Calculated properties

formula & space group & system & theory & remark & result \\
\hline
low-density SiO$_2$ glass & - & reaction Si-O + NH3 → Si-NH2 + H-O of one molecule with one Si-O bond, for one representative 1.63 Å Si–O bond, attacked Si coordinated by 4 O, leaving O by 2 Si, Si–O–Si angle 127° & r2SCAN on r2SCAN+rVV10 geometries & not checked against measurements; the glass is a bond-switching model; other bonds change too & energy of the molecule beside the bond before it reacts (relative to the free gas and the empty glass) -0.33 eV \\
O interstitial near the interface of SiO$_2$ on both c-plane faces of 4H-SiC (model no. 3) & - & Si-face 4H-SiC(0001)/SiO$_2$ interface 1, 4.6 Å on the 4H-SiC side, 1 C + 1 Si coordination for charge 0, 3 Si coordination for charge -2 & HISS & one site in one model; the same calculation in HSE06 missed its lab check & transition level above valence band of 4H-SiC (0/-2) 3.19 eV \\
a-SiOₓ (x = 1.75, Si$_{40}$O$_{70}$ model) & - & reaction Si-Si + HBr → Si-Br + H-Si of one molecule with one Si-Si bond, scission of a representative 2.32 Å Si–Si bond, attacked end attached to 3 O and 1 Si, leaving end to 2 O and 2 Si at 106°, 106° and 117° relative to the scissile bond & r2SCAN+rVV10 & this method missed its lab check on reaction energies; the glass is a bond-switching model; other bonds change too & free energy of reaction (each gas at 1 bar, 25 °C) 2.63 eV; free energy of reaction (each gas at 1 bar, 400 °C) 3.24 eV; free energy of reaction (each gas at 1 bar, 900 °C) 4.02 eV \\
a-HfO$_2$-coated a-In$_3$GaZn$_2$O$_8$ & - & In atom (bonded to 5 O at 2.09 to 2.17 Å; 2.3 Å from the defect's centre; 1.8 Å into the amorphous In3GaZn2O8 from the interface) at an O vacancy (charge +2; 0.4 Å into the amorphous HfO2 from the interface) in a stack & r2SCAN ΔSCF on HSE06 geometries & atoms' shifts narrowly missed their lab check; one small model of the interface; includes a wider rearrangement of the stack; atoms move off their sites & core-level In 3d binding-energy shift (relative to the mean line inside the amorphous In3GaZn2O8 without the defect) 0.46 eV \\
gallium(III) arsenide & - & Ga-on-As antisite next to B substituting for Ga, charge -1, spin 1/2, about Cs symmetry, nucleus: Ga with 1 B at 2.12 Å and 3 Ga at 2.43 to 2.54 Å, part of the defect and with the most spin & HSE06 hybrid DFT & the isotropic part lacks core polarization & principal ⁶⁹Ga hyperfine value (smallest in size) -98.5 MHz; principal ⁶⁹Ga hyperfine value (middle in size) -103 MHz; principal ⁶⁹Ga hyperfine value (largest in size) 107 MHz \\
(2×1)-reconstructed Si$_{0.5}$Ge$_{0.5}$(100) surface with each dimer atom terminated by one hydrogen atom & - & etch step (*Si)Si(OH)3 + H2O(g) → *SiH + Si(OH)4(g) (H2O breaking the last Si-Si back bond; once the site has reacted with 2 H2O), Si site with initial bond lengths Si–O 1.63, 1.64, 1.64 Å and Si–Si 2.35 Å, 2.35 Å bond cleaved, 1.22 nm² cell & RPBE//r2SCAN+rVV10 & r2SCAN+rVV10 missed its lab check on barriers; may include the relief of strain in an etched pit; one random arrangement of the alloy & reverse barrier (from an intermediate) 2.44 eV \\
tantalum metal & #229 & fluorine atoms inserted at random interstitial positions, 3.0 defects per 100 lattice sites & LDA on PBEsol geometries & - & density of states at the Fermi level 1.1 states/(eV atom) \\
OH* → H* + O* on Ir(100) & - & - & rev-vdW-DF2 & - & O-H distance in the transition state (breaking bond) 1.40 Å; magnitude of the transition state's imaginary frequency (rigid slab) 1423 cm-1; net Bader charge on the adsorbate in the transition state -0.60 e; zero-point correction to the forward barrier -0.21 eV \\
nickel monoaluminide & #221 & Bi diffusion by exchange with a vacancy, Al-substitutional, in a pair with V_Al, rich limits at Δμ$_i$ = 0 or zero vacancy formation energy, whichever is reached first, without other compounds & PBEsol on r2SCAN geometries & the same calculation in r2SCAN missed its lab check; an upper bound; diffusion in real samples may be far faster & activation energy of diffusion with equilibrium vacancies (Ni-rich) 2.40 eV; activation energy of diffusion with equilibrium vacancies (Al-rich) 3.52 eV \\
δ-Ni$_2$Si(100), Ni termination, with O in a subsurface interstitial site & - & axis convention b < a < c, θ(O) = 1.9 nm⁻², preferred site 0–2.15 Å deep & RPBE on rescaled rev-vdW-DF2 geometries & the same calculation in rev-vdW-DF2 missed its lab check on pure metals; the clean slab may be magnetic; a whole plane shifted sideways, so it may depend on the slab's size & absorption energy (O taken from gaseous H2O minus H2, negative if exothermic) 2.48 eV \\
rutile SnO2 & P42/mnm & Ga on Sn's site, net spin 1 μB at charge 0 and 0 μB at charge -1 & HSE06 + one-dimensional multiphonon theory & the carrier changes its orbital on the way; from an extrapolated curve; near or past the s-wave limit, so it only shows fast capture; such values missed their lab check badly, and real capture can be far faster & direct multiphonon capture cross-section at 300 K (hole capture at charge -1) 5e-13 cm²; direct multiphonon capture cross-section at 150 K (hole capture at charge -1) 7.7e-13 cm²; direct multiphonon capture cross-section at 450 K (hole capture at charge -1) 3.9e-13 cm²; direct multiphonon capture coefficient at 300 K (hole capture at charge -1) 5e-06 cm³/s; activation energy of the capture cross-section near 300 K (hole capture at charge -1) -0.02 eV \\
baddeleyite-type hafnia & - & Ir substituting for Hf, 0 charge state, S = 1/2, symmetry close to C1 & DD-PBE0 on HSE06 geometries & - & net spin on all the Hf atoms 0.02 electrons; net spin on all the Ir atoms 0.74 electrons; net spin on all the O atoms 0.24 electrons \\
amorphous In-Ga-Zn oxide (In:Ga:Zn = 2:1:1) & - & In atom (bonded to 5 O; to 6 O without the defect; 2.84 Å from the defect) at an O vacancy with one H 2.6 Å away (charge -1; as H on metal; the missing O was bonded to 3 In; the metals nearest to the vacant site are In at 1.7 Å, In at 1.8 Å, In at 2.3 Å, In at 3.1 Å and Ga at 3.4 Å) & r2SCAN meta-GGA & not checked against measurements; a learned potential made the glass; it may ionize in a larger cell; metals trap two of the electrons, and in HSE06 such forms are almost never as stable as charge +1; without the cell's charged background, about 0.2 eV higher per unit of positive charge; with the core hole its sign may differ & initial-state In 1s binding-energy shift (relative to its element's mean in the defect-free film) -0.26 eV; initial-state In 1s binding-energy shift (relative to the same atom without the defect) 0.02 eV \\
m-HfO$_2$(001) on a-SiO$_2$ & - & O atom (bonded to 3 Hf at 2.05 to 2.14 Å; 0.4 Å from the defect's centre; 3.2 Å into the monoclinic HfO2 from the interface) at an O vacancy (charge +2; 3.5 Å into the monoclinic HfO2 from the interface) in a stack & PBEsol ΔSCF on HSE06 geometries & atoms' shifts narrowly missed their lab check; one small model of the interface; atoms move off their sites; the defect has rebonded away from its first site & core-level O 1s binding-energy shift (relative to the same atom without the defect) 1.06 eV; initial-state part of the O 1s shift (relative to the same atom without the defect) 1.19 eV; final-state (screening) part of the O 1s shift (relative to the same atom without the defect) -0.13 eV \\
InAl7N8 & Cm & B on N's site, an ordered alloy, on the 2a site with 4 Al neighbours at a mean 1.94 Å, with chemical potentials relative to the elements of -2.55 eV for B and -0.2 eV for N & r2SCAN with HSE06 band edges & an unsure finite-size correction; not checked against measurements & formation energy with Fermi level at valence band top (charge +6) 2.62 eV; formation energy with Fermi level at valence band top (charge +5) 3.12 eV \\
CH3CH(CH3)OH adsorbed on Ru(0001) precovered with 2.9 CH2CHCH2 per nm² & - & 1.02 nm² cell & r2SCAN+rVV10//rev-vdW-DF2 & the same calculation in rev-vdW-DF2 missed its lab check on clean surfaces; it binds differently on the clean surface & change in adsorption energy from the clean surface (positive if weaker) 0.27 eV \\
gas-phase proton-transfer reaction Ti(NH$_2$)I$_3$ + NH$_3$ → Ti(NH$_2$)$_2$I$_2$ + HI & - & - & CCSD(T)//ωB97X-D3(BJ) & the same calculation in ωB97M-V missed its lab check on activation energies; the saddle lies below the separated products; its basis overbinds saddles with such heavy atoms, so the barrier is probably too low & activation enthalpy at 298 K (from separated reactants, singlet path) 51.8 kJ/mol \\
Si(111), with one H on each top Si atom & - & etch step I2(g) → I (on a further Si) + I (on a further Si), with the surface's Si-Si parted, and Si-H formed (the first reaction of I2 near the Si-Si back bond of (*Si)3SiI), 1.15 nm² cell & transition-state theory on rev-vdW-DF2//r2SCAN+rVV10 & r2SCAN+rVV10 missed its lab check on barriers; another bond may react more easily & log10 of the rate of crossing the barrier in s⁻¹ (from the gas at 1 Torr, per free site, 25 °C) -6.9; log10 of the rate of crossing the barrier in s⁻¹ (from the gas at 1 Torr, per free site, 250 °C) -2.9; log10 of the rate of crossing the barrier in s⁻¹ (from the gas at 1 Torr, per free site, 600 °C) -0.6; log10 of the rate constant of crossing the barrier in s⁻¹ (from the adsorbed state, 25 °C) -2.6; log10 of the rate constant of crossing the barrier in s⁻¹ (from the adsorbed state, 250 °C) 4.1; log10 of the rate constant of crossing the barrier in s⁻¹ (from the adsorbed state, 600 °C) 7.6 \\
aluminum nitride & - & P substituting for Al, q = 0, C3v & HSE06 at r2SCAN's lattice & - & mean distance from P to 3 N neighbours (for the defect's P) 1.768 Å \\
gaseous SiH2(iPr) & - & name: dihydrido(isopropyl)silicon & binary-encounter-Bethe (BEB) theory on G0W0 levels//ωB97X-D3(BJ) & not checked against measurements & total electron-impact ionization cross section at 10 eV 0.288 Å²; total electron-impact ionization cross section at 12 eV 0.741 Å²; total electron-impact ionization cross section at 15 eV 2.25 Å²; total electron-impact ionization cross section at 20 eV 5.47 Å²; total electron-impact ionization cross section at 30 eV 9.91 Å²; total electron-impact ionization cross section at 50 eV 13.0 Å² \\
entrance-channel complex of the gas-phase GaF$_3$ + GeH$_3$ → GaF$_2$ + GeH$_3$F abstraction & - & doublet spin state & ωB97M-V//ωB97X-D3(BJ) & not checked against measurements & enthalpy at 298 K relative to the separated reactants -41.0 kJ/mol \\
A-lanthana & - & Ni substituting for La, N↑ − N↓ equivalent to 2 μB at q = -1 and 1 μB at q = -2, higher-lying local minimum at q = -2 & DD-r2SCAN & it has rearranged away from the named sites; such values missed their lab check & relaxation energy (charge -1, from the geometry of charge -2) 1.52 eV; relaxation energy (charge -2, from the geometry of charge -1) 1.65 eV \\
ordered Ga$_{0.75}$Al$_{0.25}$P & #215 & Re substituting for Ga, ordered alloy, elemental reference states for all atomic chemical potentials & r2SCAN with HSE06 band edges & not checked against measurements & formation energy with Fermi level in mid gap 2.69 eV; most stable charge with Fermi level in mid gap 0.00 e \\
cubic diamond (carbon) & - & substitutional Mo, charge -1, spin 1/2, about D2d symmetry, nucleus: C with 4 C at 1.50 to 1.56 Å, 2.59 Å from the atom with the most spin, mean of 8 alike & HSE06 hybrid DFT & - & isotropic ¹³C hyperfine coupling a 9.71 MHz; axial ¹³C hyperfine coupling b (A∥ = a + 2b) 1.28 MHz; net spin on the atom (in its Voronoi cell) 0.008 electrons; net s spin on the atom (in its PAW sphere) 0.001 electrons; net p spin on the atom (in its PAW sphere) 0.003 electrons \\